DFT results

crystal; symmetry; system; theory; remark; result
MoTa₂Ge₂Si₄; #5; -; HSE06 hybrid DFT; -; mean density of states in a window of roughly ±0.4 eV centred on E_F 0.234 states/eV per atom
ordered Sc₀.₅In₀.₅N; #15; neutral Sc-on-In antisite (Sc_In), vs. pure elements, 32 atoms/cell; HSE06 hybrid DFT; doubtful: it includes the strain energy of another functional's geometry; defect formation enthalpy ΔH_f -4.75 eV